{"compound": "bare Si(001)-(2×1) surface, biaxial strain −3.0%", "system": "reaction S (adatom) + Si (top layer) → S (top layer) + Si (adatom) (an adatom's exchange into the top layer), A = 2.22 nm² per surface cell", "method": "RPBE//r2SCAN+rVV10", "remark": "not checked against measurements", "reaction energy [eV]": 0.61, "reaction energy (to the product, at the best site found) [eV]": 0.43}
{"compound": "an O vacancy holding two H in amorphous InGaZnO4 of low density (5.53 g/cm³)", "method": "HSE", "remark": "a learned potential made the glass; not checked against measurements", "standard deviation over sites of the lowest single-hop barrier (charge 0, H moves among the metals) [eV]": 0.45, "standard deviation over sites of the lowest single-hop barrier (charge 0, from two H on metals to H2) [eV]": 0.34, "standard deviation over sites of the lowest single-hop barrier (charge 0, from two H on metals to one H on metal and a hydroxyl) [eV]": 0.67}
{"compound": "CH₂CH* + O* -> C₂H₂* + OH* on Ru (0001)", "method": "rev-vdW-DF2", "remark": "this method missed its lab check", "activation barrier from the separately adsorbed reactants [eV]": 1.34}
{"compound": "anatase-phase TiO₂ with 1 Ca substituted for Ti and 1 O atom removed in a cell of 8 formula units", "system": "minimum-energy configuration among those examined, no residual stress, sp. gr. Cm", "method": "r2SCAN+rVV10", "remark": "not checked against measurements; the anatase cell is probably only metastable", "shortest lattice constant [Å]": 3.757, "middle lattice constant [Å]": 3.806, "longest lattice constant [Å]": 10.103, "volume per formula unit [Å³]": 36.12, "largest displacement from an ideal site [Å]": 0.69}
{"compound": "In-Nb-O in the amorphous phase, cation composition In:Nb = 5:1", "method": "HSE", "remark": "a learned potential made the glass; not checked against measurements", "share of the lowest empty state on In [%]": 43, "share of the lowest empty state on Nb [%]": 2, "share of the lowest empty state on O [%]": 55}
{"compound": "reaction of the SiO₂ model cluster Si(OH)₂F-OSi(OH)₃ with OH⁻ and N(CH₃)₄⁺ in water that breaks the Si–O bond", "system": "3 extra explicit H2O, [preassociated etchant] = 1 M, associative mechanism", "method": "B3LYP-D4/C-PCM", "remark": "this method missed its lab check", "Gibbs energy rise at 25 °C (between the two points that set ωB97M-V's barrier) [kJ/mol]": 56.0}
{"compound": "2×1-reconstructed Si₀.₅Ge₀.₅(100) surface, one Cl per dimer atom", "system": "etch step (*Ge)(*GeCl)(*Si)SiCl + Cl2(g) → (*GeCl)(*Si)SiCl2 + *GeCl (Cl2 breaking the Si-Ge back bond), surface area of 1.22 nm² per cell", "method": "HSE06-D3(BJ)//r2SCAN+rVV10", "remark": "not checked against measurements; one random arrangement of the alloy", "adsorption energy before reaction (negative if bound) [eV]": -0.21, "reaction energy (from the separated reactants to the product) [eV]": -1.41}
{"compound": "clean NiSi(010) surface (indexed in Pnma with b as the shortest axis)", "system": "surface Ni atom (bonded to 4 Si, and to Cl and Hf of the adsorbate; 0.3 Å above the adsorbate-free surface's top heavy atom) beside intact adsorbed HfCl4, surface coverage 0.89 nm⁻²", "method": "PBEsol ΔSCF on r2SCAN+rVV10 geometries", "remark": "its lab check passed, but had no case like this; the thin slab distorts; the surface is metastable, as it has a lower form; its calibration, in a metal, may not carry over", "core-level Ni 2p3/2 binding energy (from the Fermi level, calibrated to one measured line) [eV]": 852.96}
{"compound": "wurtzite AlN", "space_group": "P6₃mc", "system": "silicon incorporated on the aluminum sublattice (Si_Al), charge 0, spin 1/2, about Cs symmetry, nucleus: Al with 4 N at 1.88 to 1.90 Å, 3.15 Å from the atom with the most spin", "method": "PBEsol on HSE06 geometries", "remark": "this charge is never the stable one", "quadrupole coupling eQVzz/h of ²⁷Al [MHz]": -2.31, "net spin on the atom (in its Voronoi cell) [electrons]": 0.020}
{"compound": "Si(100)-(2×1) with every dimer capped by one OH and one H, the OH groups aligned on one side of the row", "system": "surface Si atom (bonded to H and 2 Si, and to C of the adsorbate; 1.4 Å below the adsorbate-free surface's top heavy atom) beside reacted MeCHO (inserted into a surface Si-Si bond), surface coverage 0.85 nm⁻²", "method": "PBEsol ΔSCF on r2SCAN+rVV10 geometries", "remark": "other products may be lower", "core-level Si 2p3/2 binding energy (from the vacuum level of the adsorbate-free surface, calibrated to one measured line) [eV]": 104.01, "core-level Si 2p3/2 binding-energy shift (relative to the substrate's own line) [eV]": 0.30}
{"compound": "amorphous WO3 with 4.1 OH per nm² (a model of tungsten's native oxide)", "system": "reaction Hf(OtBu)4 → Hf(OtBu)3* + OtBu* (Hf(OtBu)4 = tetrakis(tert-butoxo)hafnium), 1.46 nm² cell, gas at 10 Pa", "method": "transition-state theory on r2SCAN+rVV10", "remark": "this method missed its lab check on sticking probabilities; a higher saddle may lie on the way; one patch of a glass that a learned potential made; with estimated vibrations", "log10 of the prefactor of the reaction from the adsorbed state in s⁻¹ (250 °C)": 11.5, "log10 of the rate constant of the reaction from the adsorbed state in s⁻¹ (250 °C)": 10.6}
{"compound": "amorphous Al₂O₃ film on amorphous InGa₃Zn₂O₈", "system": "model's 5 In atoms bonded to five O in the amorphous InGa3Zn2O8 in a stack", "method": "PBEsol on HSE06 geometries", "remark": "atoms' shifts narrowly missed their lab check; one small model of the interface", "mean initial-state In 3d binding-energy shift (relative to the mean line inside the amorphous InGa3Zn2O8) [eV]": -0.03, "lowest initial-state In 3d binding-energy shift (relative to the mean line inside the amorphous InGa3Zn2O8) [eV]": -0.08, "highest initial-state In 3d binding-energy shift (relative to the mean line inside the amorphous InGa3Zn2O8) [eV]": 0.04}
{"compound": "Σ13 (431)[-111] symmetric tilt grain boundary in rock-salt TiN", "method": "RPBE", "remark": "not checked against measurements", "work of separation [J/m²]": 1.69}
{"compound": "Ir thermal ALD on Ir(111) with Ir(C₂H₄)₂(acac) as precursor and Si₂H₆ as co-reactant", "system": "doses: 10 Pa for 2 s then 100 Pa for 10 s, with 5 s purges, acac: acetylacetonate", "method": "a mean-field microkinetic model on r2SCAN+rVV10//rev-vdW-DF2 (worse than guessing on published processes)", "remark": "this model missed its lab check; the model has no sink for the precursor's carbon, so any that stays limits growth; no growth of Ir, with solid SiC favoured; that may be false, as this functional puts deposition too far uphill; not yet steady", "net Ir growth per cycle (100 °C) [atoms/nm²]": 0.00}
{"compound": "initially bare Cu(110), after adsorbing 8.4 Cl per nm²", "system": "removal of one surface atom as CuCl2(g), 0.72 nm² cell", "method": "r2SCAN+rVV10", "remark": "not checked against measurements; an upper bound", "removal energy (at the easiest site found, with any ligands taken from the surface) [eV]": 3.77}
{"compound": "PSG with a 1:8 P:Si atomic ratio (modeled as Si₃₂P₄O₇₄)", "system": "reaction Si-O + H2 → Si-H + H-O of one molecule with one Si-O bond, lowest located in a site search for this bond type", "method": "PBE0-D3(BJ) on r2SCAN+rVV10 geometries", "remark": "the same calculation in r2SCAN+rVV10 missed its lab check on reaction energies; the glass is a bond-switching model", "reaction energy (from the free gas and the empty glass, negative if favourable) [eV]": 0.41}
{"compound": "O⁻ + P(O)H⁺ ion-pair channel of gas-phase PO₂H under electron impact", "method": "ωB97M-V//ωB97X-D3(BJ)", "remark": "not checked against measurements", "thermochemical threshold energy at 0 K [eV]": 14.55}
{"compound": "(0001) surface of LaF₃", "system": "reaction La(Me2amd)2* + F* → La vacancy + LaF(Me2amd)2(g) (Me2amd = N,N'-dimethylacetamidinate) at a top La atom (originally bonded to 9 F), surface area of 1.33 nm² per cell", "method": "ωB97M-V//r2SCAN+rVV10", "remark": "not checked against measurements; a state may be metastable", "desorption energy of the etch product [eV]": 5.82}
{"compound": "bare anatase TiO2(101)", "system": "ordered monolayer of the alcohol C4H10O (R-OH → RO* + H*, R = butyl, H* on a surface anion)", "method": "optB88-vdW on rev-vdW-DF2 geometries", "remark": "this kind of calculation missed its lab check; at one density or more, protons moved, so the layer isn't quite the equation's product", "packing density with the lowest energy per molecule (out of 2.58, 3.45 and 5.17) [molecules/nm²]": 2.58}
{"compound": "P42/nmc-phase HfO₂ with 3.12% Si cation substitution and uncompensated vacancies on 1.56% of the O sites", "system": "cell and ions relaxed to zero stress, single Hf₃₁SiO₆₃ SQS cell", "method": "r²SCAN", "remark": "the same calculation in r2SCAN+rVV10 missed its lab check; the tetragonal cell has distorted in this method", "energy relative to the polar Pca21 phase [meV per formula unit]": 34.6}
{"compound": "additional H atom in a-Ta₄N₅", "system": "average over simulation cells, zero-point energy not included", "method": "PBEsol on rescaled r2SCAN geometries", "remark": "not checked against measurements; a learned potential made the glass", "solution energy at the most stable site (per atom, from H2 gas) [eV]": -0.52}
{"compound": "organosilicate glass (SiCOH) with two methyl groups to three Si (modelled as Si27C18O45H54)", "system": "reaction Si-CH3 + HCl → Si-Cl + CH4 of one molecule with one Si-CH3 bond, at one 1.83 Å bond picked for a low transition state, with the attacked Si bonded to 3 O and 1 C, and the leaving C to 3 H and 1 Si at angles of 111°, 111° and 111° to the bond, in the product", "method": "r2SCAN+rVV10", "remark": "the glass is a bond-switching model", "distance from the attacked Si to the molecule's Cl [Å]": 2.03}
{"compound": "the gas-phase reaction AlMe2(hfac) → AlMe2 + hfac", "system": "hfac: hexafluoroacetylacetonato", "method": "ωB97M(2)//PBE0-D3(BJ)", "remark": "not checked against measurements", "bond dissociation enthalpy at 298 K [kJ/mol]": 585.0}
{"compound": "SrTiO₃ with the perovskite structure", "system": "(111) film clamped to the lattice of CaRuO3, space group P-1, pseudocubic axes a ≤ b ≤ c", "method": "LDA", "remark": "the same calculation in r2SCAN+rVV10 missed its lab check; r2SCAN+rVV10 missed a lab check of how strain shifts anatase's soft mode; omits the quantum motion that keeps real SrTiO3 non-polar", "soft-mode frequency along a [cm-1]": 106, "soft-mode frequency along b [cm-1]": 106, "soft-mode frequency along c [cm-1]": 121, "soft-mode share of the ionic permittivity along a": 0.59, "soft-mode share of the ionic permittivity along b": 0.59, "soft-mode share of the ionic permittivity along c": 0.85}
{"compound": "Ti diffusing through the bulk of bcc W", "method": "r²SCAN", "remark": "this method missed its lab check", "energy of the substitutional Ti above the most stable state of Ti there [eV]": 0.00, "energy of the pair of substitutional Ti and a vacancy on W sites above the most stable state of Ti there [eV]": 3.60}
{"compound": "wurtzite AlN with La on 8.33% of the cation sites, with the dopants filling adjacent basal planes in turn", "system": "stress-free, Al44La4N48 cell, single domain", "method": "r2SCAN+rVV10", "remark": "this method missed its lab check", "piezoelectric constant d33 [pm/V]": 6.7, "piezoelectric constant d31 [pm/V]": -2.7, "piezoelectric constant d15 [pm/V]": -5.8, "piezoelectric constant d33,f of a clamped film (along c) [pm/V]": 4.92}
{"compound": "ordered Hf₀.₅Zr₀.₅O₂", "space_group": "Pc", "system": "silicon-fluorine pair (Si_Hf–F_O), polar orthorhombic phase, Hf and Zr in alternate (001) planes, charge -1, on the O site with 2 Hf at 2.13 to 2.25 Å and 2 Zr at 2.13 to 2.26 Å, atom: F with 1 Hf at 2.10 Å, 2 Zr at 2.17 to 2.35 Å and 3 O at 2.43 to 2.51 Å, part of the defect", "method": "HSE06 ΔSCF on r2SCAN geometries", "remark": "such values missed their lab check, which had only other elements", "core-level F 1s binding-energy shift (relative to F on O's site at charge +1) [eV]": -0.84}
{"compound": "the reaction Rh(CH2CHCH2)3* → Rh(CH2CHCH2)2* + CH2CHCH2* on Rh(111) precovered with 5.1 O per nm²", "system": "1.57 nm² cell", "method": "RPBE//rev-vdW-DF2", "remark": "any barrier to entering the layer is left out; only an estimate, as no saddle converged", "energy of the transition state relative to the gas-phase reactant [eV]": 0.94}
{"compound": "substrate-free 1L 2H-WS₂ with one Zr adatom", "method": "HSE", "most stable charge with Fermi level in mid gap [e]": 1, "highest stable charge [e]": 2, "lowest stable charge [e]": 0.00}
{"compound": "AlP", "space_group": "F4̄3m", "system": "extrinsic SF on (111), image separation of 51 Å", "method": "TASK on r2SCAN geometries", "remark": "not checked against measurements; a shift away from the gap comes only from the repetition", "calculated band gap narrowing [eV]": -0.016, "valence band edge relative to the perfect crystal's [eV]": 0.021, "conduction band edge relative to the perfect crystal's [eV]": 0.038}
{"compound": "decomposition of the SiF adsorbate to F and Si adatoms on molybdenum (110)", "method": "optB88-vdW//rev-vdW-DF2", "remark": "the same calculation in rev-vdW-DF2 missed its lab check", "activation barrier from the adsorbed reactant [eV]": 1.02}
{"compound": "the gas-phase dissociation Ir(Me-amd)(C2H4) → Ir(C2H4) + Me-amd", "system": "Me-amd: N,N'-dimethylacetamidinato", "method": "PBE0-D3(BJ)//ωB97X-D3(BJ)", "remark": "not checked against measurements", "bond dissociation energy at 0 K [eV]": 3.59}